First-principles data

Zr$_3$RhNiAuZn$_3$ (P3), neutral Au antisite on the Zr site, 27-atom simulation cell; OFR2; density of states within about 0.4 eV of the Fermi level: 0.624 states/eV per atom
ordered Ba$_{0.5}$Sr$_{0.25}$Ca$_{0.25}$Se$_{0.75}$S$_{0.25}$ (P1); PET-MAD-S 1.6 (machine-learned potential); formation energy: -2.38 eV/atom
intermetallic Ag$_7$Al (Fm-3m), substitutional Ga on the Al site, substituted fraction x = 1/4; GGA-PBEsol (remark: doubtful); density of states within about 0.4 eV of the Fermi level: 0.250 states/eV per atom
L12 AuCu$_3$, (311) facet, 6.7 Å thick film; vdW-DF3-opt2; density of states within about 0.2 eV of the Fermi level: 0.290 states/eV per atom
chalcopyrite AgInS2 (I-42d), Cu substituting for Ag, 1 in 8; r2SCAN+D3(BJ); substitution energy: -0.13 eV
Cu$_3$SbS$_4$ (Pmn2$_1$), substitutional F on the S site (site 3 of 3), substituted fraction x = 1/16; HSE; density of states within about 0.4 eV of the Fermi level: 0.217 states/eV per atom
ordered Cd$_{0.75}$Zn$_{0.25}$S$_{0.75}$Se$_{0.25}$ (Cm); SevenNet-l3i5+D3(BJ) (machine-learned potential); bulk modulus: 59 GPa
Mg$_2$ZrO$_4$ (magnesium zirconium oxide) (C2/m), (010) facet, 6.6 Å thick film; HISS+SOC; calculated smallest direct gap: 5.205 eV